Simulation summary

TiCrCo (Imma) by r2SCAN -> permittivity at 633 nm (ε1) 2.3, permittivity at 633 nm (ε2) 34